Calculated properties

When a neutral S monovacancy (site 1 of 4) in monoclinic Hf3PtS4Se4 in #8 (24-atom cell, from the pure elements) is calculated with rev-vdW-DF2, the formation energy E_f is 1.9 eV. When monoclinic MoRu2(110) surface in #12 (10.5 Å film) is calculated with r2SCAN+SOC, the density of states within about 0.2 eV of the Fermi energy is 0.938 states/eV per atom. When Y substituting for Sc (site 3 of 4) in Sc5Ga3 in C2/m (1 in 20) is calculated with PET-OMat-S (machine-learned potential), the substitution energy E_sub is 0.0 eV. When S substituting for Se in Pd2Se3 in R-3c (1 in 24) is calculated with HSE (remark: doubtful: it includes the strain energy of another functional's geometry), the substitution energy E_sub is 0.2 eV. When monoclinic Mg6SSeTe4 in #5 is calculated with PET-OMat-S (machine-learned potential), the ΔH_f is -0.9 eV atom⁻¹. When monoclinic CdHg2S3 in #9 is calculated with HLE16, the hole eff. mass (directional harmonic avg.) is 0.361 m0. We ran rVV10 on a neutral Pd monovacancy (site 4 of 5) in tetragonal In3Pd12W in #123 (32-atom cell, from the pure elements) (remark: doubtful: it includes the strain energy of another functional's geometry) and found that its formation energy E_f is 1.4 eV. When monoclinic O6Si2V(001) surface in #15 (10.0 Å film) is calculated with r2SCAN+rVV10, the computed electronic band gap is 0.0 eV. When orthorhombic Bi2O3 in #60 is calculated with r²SCAN, the a is 12.10 Å, the b is 5.282 Å and the c is 5.512 Å. When a neutral Zn-on-Rh antisite defect (next to 4 Rh, 4 W and 4 Zn) in tetragonal Rh3W2Zn in #123 (24-atom cell, from the pure elements) is calculated with LDA (remark: doubtful: it includes the strain energy of another functional's geometry), the formation energy E_f is 0.8 eV. When Ba6Ni2S3O5 in C2 is calculated with r²SCAN (remark: doubtful: it includes the strain energy of another functional's geometry), the energy of mixing ΔE_mix (reference states: Ba3NiO4 and Ba3NiS4, both in space group R-3c) is 82.24 meV per atom. When Ru3Rh in P-6m2 is calculated with GGA-PBEsol, the density of states within about 0.4 eV of the Fermi energy is 0.923 states/eV per atom.